Simulation summary

At the SevenNet-0 (machine-learned potential) level, rhombohedral Cs₂AuI (R-3m, rhombohedral) shows a lowest optical phonon at the zone centre (negative if imaginary) of 31.07 cm⁻¹.
According to GGA-PBEsol, orthorhombic AuMg₃Zn₂ (Amm2, orthorhombic) has a lowest optical phonon at the zone centre (negative if imaginary) of 75.25 cm⁻¹.
According to r²SCAN, Y2Ir2Cu (Immm) has a lowest optical phonon at the zone centre (negative if imaginary) of 89.46 cm⁻¹.
At the MACE-MPA-0 (machine-learned potential) level, rhombohedral Co₃Si₂ (R-3m, rhombohedral) (on the lattice of Co3Ge2) shows a lowest optical phonon at the zone centre (negative if imaginary) of 49.61 cm⁻¹.
At the HSE level, cubic calcium ferrate(IV) (Pm-3m, cubic) (on the lattice of SrFeO3) shows a lowest optical phonon at the zone centre (negative if imaginary) of 47.37 cm⁻¹.
According to GGA-PBEsol, tetragonal Ti₂GaSb₃ (P-4m2, tetragonal) (on the lattice of Zr2GaSb3) has a lowest optical phonon at the zone centre (negative if imaginary) of 60.48 cm⁻¹.
According to GGA-PBEsol, CrB-type nickel monoboride (+4.5% shear strain between [100] and [010]) has a lowest optical phonon at the zone centre (negative if imaginary) of 208.7 cm⁻¹.
According to GGA-PBEsol, IrNiSi4 (R-3m) has a lowest optical phonon at the zone centre (negative if imaginary) of 80.94 cm⁻¹.
At the GGA-PBEsol level, Sc2RuIn (P4/mmm) (at 3 GPa) shows a lowest optical phonon at the zone centre (negative if imaginary) of 115.3 cm⁻¹.
According to r²SCAN, trigonal BaCaAu₂P₂ (P-3m1, trigonal) has a lowest optical phonon at the zone centre (negative if imaginary) of 57.06 cm⁻¹.
At the rVV10 level, hexagonal Xe (xenon) (P6₃/mmc, hexagonal) (at 3 GPa) shows a lowest optical phonon at the zone centre (negative if imaginary) of 40.68 cm⁻¹.
According to PET-OMAD-S (machine-learned potential), trigonal TiV₂WN₄ (P3m1, trigonal) has a lowest optical phonon at the zone centre (negative if imaginary) of 125.5 cm⁻¹.
At the r²SCAN level, kyawthuite (SbBiO₄) shows a lowest optical phonon at the zone centre (negative if imaginary) of 76.93 cm⁻¹.
At the r²SCAN level, monoclinic CaY₂F₈ (C2/m, monoclinic) shows a lowest optical phonon at the zone centre (negative if imaginary) of 58.69 cm⁻¹.
At the GGA-PBEsol level, rhombohedral TiAlO₃ (R-3, rhombohedral) shows a lowest optical phonon at the zone centre (negative if imaginary) of 56.00 cm⁻¹.
According to MACE-MPA-0 (machine-learned potential), monoclinic Mg₂BN₂Cl (C2/c, monoclinic) has a lowest optical phonon at the zone centre (negative if imaginary) of 93.64 cm⁻¹.